DFT results

Calculations on the (100) surface of B2NP (space group P-4m2) (13.0 Å film) with PET-OMat-S (machine-learned potential) yield a γ_surf of 1.04 J/m^2.

Calculations on the (11-20) surface of TiPd4Al3 (space group R-3m) (10.9 Å film) with r2SCAN yield a γ_surf of 1.42 J/m^2.

Calculations on a neutral Al-on-P antisite (site 1 of 4) in CdAl4P4Se (space group R3m) (40-atom cell, from the pure elements) with HSE06 (remark: doubtful: it includes the strain energy of another functional's geometry) yield an E_form of 4.06 eV.

Calculations on BaScCuSe3 (space group #11) with PET-OMat-S+D3(BJ) (machine-learned potential) yield a volume per atom of 24.3 A^3/atom.

With TM, we obtain for a neutral O vacancy in KCrO2 (space group P63/mmc) (32-atom cell) (remark: not the ground state; doubtful: the run may have ended in a false, metastable or unconverged electronic or spin state) a M_tot per cell of 20 Bohr magnetons and a max. atomic spin moment ms of 2.812 Bohr magnetons.

Calculations on the (10-10) surface of Ti6SnSb2 (space group P-62m) (18.6 Å film) with HISS yield a DOS near EF (about ±0.2 eV) of 0.444 states/eV per atom.

Calculations on a (10-10)-oriented surface of Y6FeSn2 (space group #189) (7.0 Å thick film) with PBEsol (remark: doubtful) yield a max. atomic spin moment ms of 1.076 Bohr magnetons.

Calculations on titanium-site hafnium in Heusler TiPd2Al (space group #225) (1 out of 8) with r2SCAN yield a DOS near EF (about ±0.4 eV) of 0.671 states/eV per atom.

With r²SCAN+D3(BJ), we obtain for neutral antisite sulfur on the selenium sublattice in Cs2PtSSe (space group #44) (35-atom supercell, referenced to the pure elements) (remark: doubtful: it includes the strain energy of another functional's geometry) an E_form of -0.17 eV.

With HSE06, we obtain for titanium-site scandium in perovskite Ti3AlC (1 out of 24) a DOS near EF (about ±0.4 eV) of 0.442 states/eV per atom.

Calculations on neutral hydrogen at an interstitial site in TiCoNi2Al4 (space group #123) (32-atom supercell, referenced to the pure elements) with r2SCAN yield an E_form of 0.17 eV.

Calculations on a (001)-oriented surface of NaIn2I3 (space group #71) (7.2 Å thick film) with PBEsol yield a VBM depth below vacuum of 5.00 eV.